First-principles data

AlN, O_{N}–S_{N}, charge 0, C1 symmetry / PBEsol at r²SCAN's lattice / mean separation of the defect's oxygen atom from 2 neighbouring aluminum atoms: 1.781 Å